Ag4Sr3Si2 in C2/m was studied in DFT-r2SCAN, where its density of states within about 0.2 eV of the Fermi level equals 0.450 states/eV per atom.
Within DFT-r2SCAN, H4PbNCl3 in R3 is found to have a hole mass (harmonic mean over directions) of 0.440 m_e.
Within SCAN+rVV10, Co6InSb in P4/mmm (remark: doubtful: it includes the strain energy of another functional's geometry) is found to have a formation energy of 0.17 eV per atom.
NiSr2SO6 in I4/m was studied in DFT-r2SCAN, where its largest spin moment on one atom equals 1.711 μB.